Simulation summary

BaCu₂ intermetallic (space group P-3m1) by DFT-r2SCAN → calculated density 4.56 g/cc, cohesive energy of the solid 3.19 eV atom⁻¹
LuCoP (lutetium cobalt phosphide) (space group P-6m2) by DFT-PBE → calculated density 9.07 g/cc, cohesive energy of the solid 5.26 eV atom⁻¹, electronic DOS g(E_F) 0.92 per eV per atom
Tl₂Si₄O₉ (space group P6₃/m) by DFT-r2SCAN → calculated density 5.89 g/cc, energy above the convex hull of competing phases 43 meV atom⁻¹, cohesive energy of the solid 5.79 eV atom⁻¹
L12 MnZn3 (space group Pm-3m) by DFT-r2SCAN → calculated density 7.54 g/cc, energy above the convex hull of competing phases -24 meV atom⁻¹, cohesive energy of the solid 2.01 eV atom⁻¹, electronic DOS g(E_F) 0.37 per eV per atom
RbSnBi (space group P-6m2) by r2SCAN+rVV10 → calculated density 5.71 g/cc, energy above the convex hull of competing phases 14 meV atom⁻¹, cohesive energy of the solid 2.62 eV atom⁻¹, electronic DOS g(E_F) 0.01 per eV per atom
ordered Ga₂Ge₀.₅Si₀.₅S₂ (space group R3m) by r2SCAN+D4 → calculated density 3.89 g/cc
PtAlSi (platinum aluminum silicide) (space group F-43m) by DFT-r2SCAN → calculated density 8.52 g/cc, energy above the convex hull of competing phases -30 meV atom⁻¹, cohesive energy of the solid 5.44 eV atom⁻¹, electronic DOS g(E_F) 0.30 per eV per atom
YIrGe₂ (yttrium iridium germanide) (space group Immm) by DFT-r2SCAN → calculated density 9.35 g/cc, energy above the convex hull of competing phases -29 meV atom⁻¹, cohesive energy of the solid 5.63 eV atom⁻¹, electronic DOS g(E_F) 0.29 per eV per atom